At the LDA level, Ru3Co5Si8 [R3] shows a density of states within about 0.4 eV of the Fermi energy of 0.609 states/eV per atom and a largest atomic spin magnetic moment of 0.000 μB.